Computed values

Within PBEsol ΔSCF on r2SCAN+rVV10 geometries, a surface Zn atom (bonded to 3 O, and to O of the adsorbate; 1.3 Å below the adsorbate-free surface's top heavy atom; one of 2 alike) beside intact adsorbed CO2 on (0001)-oriented wurtzite-phase ZnO, surface-hydroxylated to 5.6 bridging OH groups/nm² (0.92 nm⁻² coverage) (remark: the slab has an unscreened polarization field; the slab's own field lowers the top's lines by roughly 0.2 eV against the substrate's; a bond of the surface opens) is found to have a Zn 2p3/2 binding energy shift relative to the substrate peak of 0.09 eV.
A surface Al atom (bonded to 3 N, and to N of the adsorbate; level with the adsorbate-free surface's top heavy atom; Al-N 1.85 to 1.97 Å, Al-adsorbate N 1.95 Å) beside reacted Ta(NMe2)5 (split into C8H24N4Ta (on Al and N) and C2H6N (on Al)) on clean AlN(10-10) (0.59 nm⁻² coverage) was studied in PBEsol ΔSCF on r2SCAN+rVV10 geometries (remark: its lab check passed, but had no case like this; other products may be lower), where its Al 2p3/2 binding energy shift relative to the substrate peak equals 0.98 eV.
Co diffusion along the Σ7 (321)[-111] symmetric tilt grain boundary in fcc Cu was studied in RPBE (remark: the same calculation in r2SCAN missed its lab check), where its energy change on segregation from the lowest-energy site in bulk Cu (negative if energetically favourable) equals 0.00 eV.
Within r2SCAN, C on Ga's site with added H near the interface of Al2O3 on GaN(0001) (1.3 Å into the GaN from interface 1, the Ga face, (0001), of GaN against Al2O3) (remark: one site in one model; the passivant doesn't stay bonded at the defect; its depth differs with its charge; not checked against measurements) is found to have a ΔE_rxn for passivation at E_F = (E_C + E_V)/2 of GaN (molecular H2 reservoir, negative = exothermic) of -0.78 eV.
Ag on Ga's site in wurtzite GaN (space group P63mc) (charge +1, spin 3/2, about C3v symmetry, nucleus: Ag with 4 N at 2.14 Å, part of the defect and with the most spin) was studied in r2SCAN on HSE06 geometries (remark: transition-metal guests' couplings missed their lab check; the orbital term is left out, and may be large), where its ¹⁰⁷Ag dipolar hyperfine coupling T (A_∥ = a_iso + 2T) equals -0.33 MHz.
the gas-phase abstraction reaction of O atoms with B(CH3)3 to give B(CH2)(CH3)2 and OH was studied in transition-state theory with Eckart tunneling on PBE0-D3(BJ)//ωB97X-D3(BJ), where its log₁₀[k_∞(100 °C)/(cm³ molec⁻¹ s⁻¹)] equals -11.4, its log₁₀[k_∞(200 °C)/(cm³ molec⁻¹ s⁻¹)] equals -11.4, its log₁₀[k_∞(300 °C)/(cm³ molec⁻¹ s⁻¹)] equals -11.4 and its log₁₀[k_∞(400 °C)/(cm³ molec⁻¹ s⁻¹)] equals -11.3.
Within HSE06, the F_O–N_O center in MgO (charge +1, spin 1/2, about C2 symmetry, nucleus: O with 6 Mg at 2.08 to 2.15 Å, 2.92 Å from the atom with the most spin, mean of 2 alike) is found to have a ¹⁷O hyperfine coupling (A_xx + A_yy + A_zz)/3 of -7.82 MHz, a uniaxial hyperfine constant b of the oxygen-17 nucleus (A∥ = a + 2b) of -5.39 MHz, an e²qQ/h for ¹⁷O of -0.38 MHz, a η_EFG of 0.31, an atomic spin population (Voronoi partitioning) of 0.030 electrons and an atomic s spin population ρ_s (PAW sphere) of 0.001 electrons.
Within r2SCAN, cubic Au (space group Fm-3m, #225) (pure shear stress on the (111) plane in the [1-10] direction) is found to have a small-strain shear modulus of 12.5 GPa.
Within r2SCAN, the Na_Ti defect in tetragonal Ti2N (space group P4_2/mnm, #136) (remark: not checked against measurements) is found to have a Na impurity formation energy, referenced to bulk Na and bulk Ti of 3.72 eV.
Within G0W0@ωB97X-D3(BJ)//ωB97X-D3(BJ), gaseous CFCl (name: chlorofluoromethylene) (remark: not checked against measurements) is found to have an IE of occupied level 7, numbered from the top with degenerate levels merged of 22.5 eV, an IE of occupied level 8, numbered from the top with degenerate levels merged of 27.2 eV and an IE of occupied level 9, numbered from the top with degenerate levels merged of 40.3 eV.
Within r2SCAN+rVV10, Ca and Ti co-doped wurtzite AlN (16.7% and 16.7% of cation sites, respectively) ((0001)-oriented film at -2% biaxial strain, single Al32Ca8Ti8N48 special quasirandom structure, lowest unconstrained polarization-switching path found for 48 formula units) (remark: not checked against measurements) is found to have a polarization reversal barrier of 62.3 meV per formula unit.
Within r2SCAN, tetragonal SiO2 (space group P4_12_12, #92) (α-cristobalite type, shear plane (001), shear direction [010], other stresses relaxed to zero) (remark: past the peak, where the crystal may have given way) is found to have a length of the most stretched Si–O bond at 7% shear strain of 1.613 Å.
Within r2SCAN+rVV10, the etch step (*Ge)2(*GeH)Ge(OH) + HBr(g) → (*Ge)(*GeH)GeBr(OH) + *GeH (HBr breaking the Ge-Ge back bond) on Ge(100)-(2×1) surface with one OH and one H per dimer (all OH on the same side of the dimer row) (the Ge atom with initial neighbours O 1.80 Å, Ge 2.44 Å, Ge 2.45 Å, Ge 2.52 Å, cleaving its 2.44 Å bond, 1.28 nm² slab cell) (remark: its k-points omit Γ, so the gap may be too wide) is found to have an E_HOMO (slab, before reaction, vs. vacuum) of -5.08 eV, a LUMO level of the slab before the etch step (E_vac = 0) of -3.68 eV, a slab HOMO energy vs. vacuum after reaction, with any gas-phase product removed of -5.41 eV and an E_LUMO − E_vac of the slab (after the step, any gaseous product desorbed) of -3.99 eV.
Within r2SCAN with half a core hole, an O atom (neighbours Ga at 1.82 Å (which has 5 O), Zn at 1.94 Å (4 O), In at 2.10 Å (6 O)) in amorphous In-Ga-Zn oxide (In:Ga:Zn = 5:1:6) (defect-free, quenched sample 6, 1 eV broadening, energy scale calibrated to ZnO's measured peak) (remark: such values missed their lab check; a learned potential made the glass) is found to have an O K-edge absorption threshold (taken at a cross-section of 0.25 Mb) of 532.24 eV, an intensity-weighted mean energy of the O K-edge absorption (528–548 eV) of 538.79 eV, an E_peak (O K-edge XAS, peak 1 of 4) of 534.4 eV, an energy position of oxygen K-edge XANES peak 2 of 4 of 536.3 eV, an E_peak (O K-edge absorption, peak 3 of 4) of 539.0 eV and a 4th peak energy in O K-XANES (of 4 peaks) of 541.4 eV.
Al(N(CH3)2)2Cp adsorbed on Al/Cu-terminated θ-CuAl2(101) was studied in rev-vdW-DF2 (remark: the surface itself rearranges), where its longest carbon-carbon bond length in the adsorbate equals 1.46 Å and its Al–C bond length in the adsorbate equals 2.17 Å.
Within LAK on r2SCAN geometries, an In atom (bonded to 4 O at 2.04 to 2.10 Å) in amorphous In2O3 (defect-free, quenched sample 5) (remark: such values missed their lab check, which had only other elements; a learned potential made the glass) is found to have an indium-115 quadrupolar coupling C_Q of 249 MHz.